1. rhombohedral Al1 Ga2 Lu1 Ni4 in R-3m, (10-10) biaxial strain, ε = +1%: GGA-PBEsol DOS near E_F (about ±0.2 eV) 0.493 states/eV per atom, strain energy 1.532 meV atom⁻¹, mean biaxial stress (tension positive) 1.812 GPa
2. FePt3 in I4/mmm, -1.5% biaxial strain in the (001) plane: r2SCAN+rVV10 DOS near E_F (about ±0.2 eV) 0.809 states/eV per atom, avg. Fermi velocity v_F 3.315 10⁵ m/s, spin polarization near the Fermi level -20.15 %, maximum atom-resolved spin moment 3.464 μ_B, orbital contribution to the magnetic moment of the most magnetic element 0.094 μ_B, strain energy 6.558 meV atom⁻¹; vs experiment: unstrained FePt3 (Cu3Au type, Pm-3m): ordered moment 3.3 μB (for Fe, 0 K, saturation moment)
3. orthorhombic Ge1 Hf3 N1 in Cmcm: r2SCAN-L DOS near E_F (about ±0.2 eV) 0.400 states/eV per atom
4. tetragonal Ba2 F2 O2 Pt1 in I4/mmm, (110) biaxial strain, ε = -3.6%: r²SCAN DOS near E_F (about ±0.2 eV) 0.348 states/eV per atom, mean biaxial stress (tension positive) -5.742 GPa
5. Hf6CN2 in P-31m, -1.5% biaxial strain in the (10-10) plane, other dimensions held: GGA-PBEsol DOS near E_F (about ±0.2 eV) 0.857 states/eV per atom, strain energy 9.534 meV atom⁻¹, mean biaxial stress (tension positive) -6.890 GPa
6. hexagonal Ag3 Ga2 Sr1 in P6/mmm: HSE DOS near E_F (about ±0.2 eV) 0.374 states/eV per atom
7. cubic Pt1 Pu1 in Pm-3m: r²SCAN DOS near E_F (about ±0.2 eV) 3.799 states/eV per atom, avg. Fermi velocity v_F 1.307 10⁵ m/s, spin polarization near the Fermi level 90.93 %, maximum atom-resolved spin moment 5.356 μ_B, relative energy vs. the Cmcm polymorph 270.4 meV atom⁻¹
8. orthorhombic Fe1 Hf2 Ir3 in Cmmm, +1.5% [001] uniaxial strain, lateral dimensions fixed: N12 DOS near E_F (about ±0.2 eV) 0.772 states/eV per atom, spin polarization near the Fermi level -32.95 %, maximum atom-resolved spin moment 1.827 μ_B, strain energy 3.344 meV atom⁻¹, σ_uniaxial (tensile > 0) 5.148 GPa
9. tetragonal C1 In2 N1 Sc6 in P4/mmm, sheared by +0.75% between the [110] and [001] axes: GGA-PBEsol DOS near E_F (about ±0.2 eV) 0.377 states/eV per atom, strain energy 0.271 meV atom⁻¹, stress in shear 0.649 GPa
10. hexagonal Ge1 Ru2 in P63/mmc, in the Co2Ge lattice: BEEF-vdW DOS near E_F (about ±0.2 eV) 1.136 states/eV per atom
11. rhombohedral vanadium diselenide (VSe2) in R3m, in the TaSe2 lattice: DFT-LDA DOS near E_F (about ±0.2 eV) 0.602 states/eV per atom, spin polarization near the Fermi level -19.90 %, maximum atom-resolved spin moment 0.970 μ_B
12. hexagonal Ag3 Cd1 in P63/mmc, (0001) biaxial strain, ε = -1.5%: MVS DOS near E_F (about ±0.2 eV) 0.234 states/eV per atom